LDA run on Zn₂SO (P-4m2) (remark: doubtful: the cell and its end members may not have kept one structure) finished: energy of mixing from ZnS and ZnO in the F-43m structure = 100.7 meV/atom